amorphous Ga-Zn-O with Ga:Zn = 5:1, 60 Ga atoms, defect-free, quenched sample 1; r²SCAN (remark: not checked against measurements; a learned potential made the glass); standard deviation of the initial-state Ga 1s core-level shift across atoms 0.22 eV; lowest initial-state Ga 1s core-level shift (CLS) with respect to the mean binding energy -0.44 eV; largest positive deviation of the initial-state Ga 1s core-electron binding energy (CEBE) from its mean over the atoms 0.55 eV
In-Ga-Zn oxide (amorphous, 5:1:3 metal atomic ratio), 8 Ga atoms, defect-free, quenched sample 4; r²SCAN (remark: not checked against measurements; a learned potential made the glass); standard deviation of the initial-state Ga 1s core-level shift across atoms 0.13 eV; lowest initial-state Ga 1s core-level shift (CLS) with respect to the mean binding energy -0.16 eV; largest positive deviation of the initial-state Ga 1s core-electron binding energy (CEBE) from its mean over the atoms 0.16 eV
amorphous form of InGaZnO4, 24 Ga atoms, defect-free, quenched sample 5; r²SCAN (remark: not checked against measurements; a learned potential made the glass); standard deviation of the initial-state Ga 1s core-level shift across atoms 0.24 eV; lowest initial-state Ga 1s core-level shift (CLS) with respect to the mean binding energy -0.46 eV; largest positive deviation of the initial-state Ga 1s core-electron binding energy (CEBE) from its mean over the atoms 0.43 eV
In-Ga-Zn oxide (amorphous, 1:1:2 metal atomic ratio), 18 Ga atoms, defect-free, quenched sample 1; r²SCAN (remark: not checked against measurements; a learned potential made the glass); standard deviation of the initial-state Ga 1s core-level shift across atoms 0.23 eV; lowest initial-state Ga 1s core-level shift (CLS) with respect to the mean binding energy -0.34 eV; largest positive deviation of the initial-state Ga 1s core-electron binding energy (CEBE) from its mean over the atoms 0.62 eV
amorphous Ga2O3, 72 Ga atoms, defect-free, quenched sample 2; r²SCAN (remark: not checked against measurements; a learned potential made the glass); standard deviation of the initial-state Ga 1s core-level shift across atoms 0.26 eV; lowest initial-state Ga 1s core-level shift (CLS) with respect to the mean binding energy -0.67 eV; largest positive deviation of the initial-state Ga 1s core-electron binding energy (CEBE) from its mean over the atoms 0.92 eV